DFT-r2SCAN predicts that a Te substitutional on O in alpha-Al2O3 in R-3c (net spin 1 μB at charge +3 and 0 μB at charge +2, in a metastable form at charge +3) (remark: one charge is never the lowest (negative U); such values missed their lab check) has a reorganisation energy λ for q = +3, starting at the q = +2 equilibrium geometry of 1.15 eV, a SHR in charge state +3, from the geometry of charge state +2 of 24, an effective mode energy in charge state +3, one-dimensional +3/+2 configuration coordinate of 38 meV, a reorganisation energy λ for q = +2, starting at the q = +3 equilibrium geometry of 1.32 eV, a SHR in charge state +2, from the geometry of charge state +3 of 27 and an effective mode energy in charge state +2, one-dimensional +3/+2 configuration coordinate of 40 meV. RPBE ΔSCF on r2SCAN+rVV10 geometries predicts that an O atom (bonded to C and Sn, and to Cu of the surface; one of 2 alike) of intact adsorbed Sn(OMe)4 on adsorbate-free Cu(111) (coverage 1.14 per nm²) (remark: its lab check passed, but had no case like this; partly dissociated, with a bond stretched by over 18%) has an O 1s binding energy (referenced to the Fermi level, calibrated to one measured line) of 530.47 eV. ωB97X-D3(BJ) gives an intermediate of the gas-phase ligand exchange Ti(CH3)CpCl2 + Al(CH3)3 → Ti(CH3)2CpCl + Al(CH3)2Cl (singlet, with both the old and the new bonds) an entropy difference ΔS vs. free reactants (298 K, 1 bar) of -201.9 J/(mol K) and a Σq_Hirshfeld (atoms of reactant 1) of 0.09 e. RPBE//r2SCAN+rVV10 predicts that the reaction Cr(CH3)* + F* + CH4(g) → Cr(CH3)2* + HF(g) at a top Cr atom (originally bonded to 5 F) on CrF3(01-12) at its fivefold site (1.27 nm² cell) (remark: not checked against measurements; a state may be metastable; its electronic state is in doubt) has a ΔE_rxn for the ligand-uptake step of 2.80 eV. r2SCAN on HSE06 geometries predicts that a complex of an Al substitutional on Hf and a Ta substitutional on Hf in ZrHfO4 in Pc (polar orthorhombic phase, Hf and Zr in alternate (001) planes, charge -1, spin 1/2, about C1 symmetry, nucleus: O with 1 Ta at 2.11 Å, 2 Zr at 2.13 to 2.27 Å and 1 Hf at 2.27 Å, 2.11 Å from the atom with the most spin) has an oxygen-17 quadrupole coupling constant (QCC) of 0.91 MHz and a spin density integrated over the atom's Voronoi cell of 0.039 electrons. r2SCAN molecular dynamics gives the recoil ejection of Br from the surface of hydroxylated monoclinic HfO2(001), with 7.6 bridging OH per nm², then modified (OH replaced by Br: 3.8 per nm²) (kick along the outward normal to the Br atom, which has 2 Br-Hf bonds to the surface and lies 0.87 Å below the highest atom, 1.06 nm² cell at 0 K, one trajectory after a recoil of 6.37 eV) (remark: the fragment may still share charge with the slab where its flight was stopped) an E⊥(Br) at t = 13.3 fs of 5.72 eV, an E⊥(Br) at t = 28.3 fs of 4.54 eV, an E⊥(Br) at t = 43.3 fs of 3.56 eV, an E⊥(Br) at t = 61.3 fs of 2.71 eV, an E⊥(Br) at t = 82.3 fs of 2.06 eV and an E⊥(Br) at t = 106.3 fs of 1.58 eV. ωB97M-V/SMD//B3LYP-D4 predicts that the aqueous oxidation of the Ga-As bond of Ga(OH)2(H2O)-AsH2 (a cluster model of GaAs) by H2O2 (1 further explicit water, etchant at 1 mol/L, multistep oxidation) (remark: this method missed its lab check; probably too high, as this functional overestimates saddles with a long O-O bond; includes the metal's uptake of water; the metal may hold too few waters) has a relative free energy of the third TS with respect to the separated reactants, As-O forms, Ga-As breaks, O-O breaks and H transfers, 25 °C of 115.9 kJ/mol. HSE06 ΔSCF predicts that a Si atom (bonded to 3 C at 1.99 to 2.00 Å; 0.0 Å from the defect's centre; at the interface) at a Si dangling bond (backed by three C) (charge -1; at the interface) in a stack of 4H-SiC(1-100)/SiO2 interface structure (remark: atoms' shifts narrowly missed their lab check; one small model of the interface; the frozen core made Si's shifts 12% too large in test molecules) has a shift in the silicon 2p core-electron binding energy from its mean inside the pristine 4H-SiC of -2.20 eV. DFT-r2SCAN predicts that a Zn atom (bonded to 3 O and 1 H; to 4 O without the defect; 1.71 Å from the defect) at an O vacancy holding one H (charge +1; as H on metal; the missing O was bonded to 1 In and 3 Zn; nearest metals Zn at 1.7 Å, Zn at 2.0 Å, Zn at 2.3 Å, In at 2.8 Å and In at 3.1 Å) in In-Zn-O in the amorphous phase (In:Zn at. ratio 1:2) (remark: not checked against measurements; a learned potential made the glass; includes a lasting rearrangement of the glass; without the cell's charged background, about 0.2 eV higher per unit of positive charge; with the core hole its sign may differ) has a Zn 1s binding energy shift in the initial-state approximation, relative to the Zn mean in the pristine film of 0.54 eV and a Zn 1s BE shift (initial state only, same atom, defective minus pristine) of 0.72 eV. r2SCAN+rVV10 predicts that the etch step (*GeF)(*Si)2SiF + F2(g) → (*Si)2SiF2 + *GeF2 (F2 breaking the Si-Ge dimer bond) on (100) surface of Si0.5Ge0.5 in the 2×1 reconstruction with one F at each end of every dimer (at the Si that starts bonded to F at 1.59, Si at 2.35, Si at 2.35 and Ge at 2.47 Å, whose 2.47 Å bond breaks, 1.22 nm² cell) (remark: its k-points omit Γ, so the gap may be too wide; one random arrangement of the alloy) has a vacuum-aligned HOMO level of the starting slab of -7.05 eV, a lowest unoccupied level of the slab relative to the vacuum level before reaction of -5.64 eV, a highest occupied energy level of the slab relative to vacuum after the reaction step and removal of any gaseous product of -7.05 eV and a lowest unoccupied energy level of the slab relative to vacuum after the reaction step and removal of any gaseous product of -5.57 eV. r2SCAN + one-dimensional multiphonon theory with HSE06 coupling predicts that Mg on Al's site next to a vacancy of Al in wurtzite AlN in P63mc (net spin 2 μB at charge +2 and 1 μB at charge +1, in a metastable form at charge +1) (remark: the same atoms are lower as another defect; one charge is never the lowest (negative U); such values missed their lab check badly, and real capture can be far faster) has a direct MPE hole capture cross section at 300 K (initial charge +1) of 1.3e-18 cm². DD-r2SCAN gives Ga on Ge's site next to a vacancy of Ge in diamond-cubic Ge in Fd-3m (in its lowest form at each charge) a minimum principal component of the elastic dipole tensor for q = 0 (positive = expansive) of -9.7 eV, a median of the three elastic dipole tensor eigenvalues for the defect with charge 0 (positive when the crystal tends to expand) of -4.9 eV and an elastic dipole tensor, max. principal value (q = 0, > 0 for expansion) of -1.5 eV.